First-principles data

1. Y2GeSb (space group Cmcm), (001) surface, 6.1 Å film: SG4 vacuum work function 3.34 eV